{"formula": "In₂Sn", "sg": "P6₃/mmc", "xc": "DFT (PBEsol)", "lowest optical phonon at the zone centre (negative if imaginary) [cm⁻¹]": 11.77}
{"formula": "MoMn2Si", "sg": "Fm-3m", "xc": "DFT (PBEsol)", "density of states within about 0.2 eV of the Fermi level [states/eV per atom]": 0.601, "mean Fermi velocity [10⁵ m/s]": 2.159, "shear modulus (Hill average) [GPa]": 127.5, "Young's modulus (Hill average) [GPa]": 332.8, "elastic constant C11 [GPa]": 453.7, "elastic constant C12 [GPa]": 201.0}
{"formula": "RbKNa₂SeS", "sg": "Imm2", "xc": "r2SCAN+D4", "remark": "doubtful", "hole mass (harmonic mean over directions) [m_e]": 1.417}
{"formula": "Ba₂PdPtGe₆", "sg": "Amm2", "xc": "r2SCAN meta-GGA", "remark": "without LO-TO splitting", "highest zone-center phonon frequency [cm⁻¹]": 217}
{"formula": "ScInW₂O₈", "sg": "P3̄m1", "case": "under an applied pressure of 8 GPa", "xc": "r2SCAN meta-GGA", "static dielectric constant": 11.1}
{"formula": "BaCdBiF", "sg": "P4/nmm", "xc": "PBEsol0", "theoretical band gap [eV]": 1.47}
{"formula": "Cr2GaC", "sg": "C2/m", "xc": "DFT-LDA", "theoretical band gap [eV]": 0.00, "experiment": "Cr2GaC (Cr2AlC type, P63/mmc): band gap 0 eV (a metal, no gap)"}
{"formula": "CePdBi", "sg": "P6₃/mmc", "xc": "DFT-LDA", "volume [Å³ per atom]": 23.6}